crystal & symmetry & case & functional & share of the bulk's bonds lost in the ideal cut (bonds of up to 3.4 Å) [%] & share of undercoordinated atoms in the ideal cut [%] \\
\hline
zirconium trialuminide (Al₃Zr) & I4/mmm, no. 139 & free-standing 0.94 nm diameter [100] nanowire, D023, Al₁₂Zr₄ per 16-atom repeat & r2SCAN & 31 & 88 \\